Simulation summary

Within r²SCAN+rVV10, F2 adsorbed on the clean La2O3(0001) surface of the hexagonal phase (coverage 0.83 per nm², reacted: split into 2 × F (on La), 1 F-F bond opened) is found to have a shortest bond from adsorbate F to surface La of 2.33 Å.